First-principles data

r2SCAN run on Li4Na3AgS4 (space group P-43m) (remark: doubtful: it includes the strain energy of another functional's geometry) finished: enthalpy of mixing ΔH_mix from the F-43m end members LiAgS and LiNaS = 4.042 meV/atom